Computed values

Compound & Case & Method & Remark & Result \\
\hline
atomic O adsorbed on amorphous Al2O3 with 7.2 F per nm² & surface concentration 0.90E14 cm-2 & r2SCAN+rVV10 & not checked against measurements; one small patch, and a learned potential made the glass; the surface is metastable, as it has a lower form; a bond of the surface opens & adsorption energy (negative if bound) -2.16 eV; adsorption energy (against half a free O2 molecule) 0.67 eV \\
Cr(CO)6 adsorbed on α-cristobalite SiO2(101) with a mixed termination of 2.4 trimethylsiloxy and 2.4 OH nm⁻² & molecular adsorption, coverage 0.61 nm⁻² & HSE06-D3//r2SCAN+rVV10 & not checked against measurements; one of several forms of this termination & adsorption energy (negative if bound) -0.50 eV \\
BCl3 adsorbed on Si(100)-(2×1) with one NH2 and one H per dimer, all NH2 on the same side of the row & molecular adsorption, coverage 0.85 nm⁻² & ωB97M-V//r2SCAN+rVV10 & not checked against measurements & adsorption energy (negative if bound) -1.69 eV \\
octafluorocyclobutane adsorbed on fluorinated monoclinic HfO2(001), with 7.6 bridging F per nm² & molecular adsorption, coverage 0.95 nm⁻² & HSE06-D3//r2SCAN+rVV10 & not checked against measurements; one of several forms of this termination; the surface is metastable, as it has a lower form & adsorption energy (negative if bound) -0.47 eV \\